Computed values

crystal & system & functional & remark & C 1s binding energy shift with respect to the same atom without the defect [eV] & C 1s binding-energy shift excluding final-state screening, vs. the same atom with no defect [eV] & C 1s chemical shift due to final-state effects, relative to the same atom in the defect-free system [eV] \\
\hline
SiO$_2$/4H-SiC structure with polar interfaces & C atom (bonded to 1 C at 1.66 Å and 3 Si at 1.92 to 1.93 Å; bonded to the added C; 5.8 Å into the 4H-SiC from the interface at the C face (000-1) of 4H-SiC) at C on Si's site (charge 0; 6.4 Å into the 4H-SiC from the interface at the C face (000-1) of 4H-SiC) in a stack & PBEsol ΔSCF on HSE06 geometries & atoms' shifts narrowly missed their lab check; one small model of the interface & 0.64 & 0.76 & -0.12 \\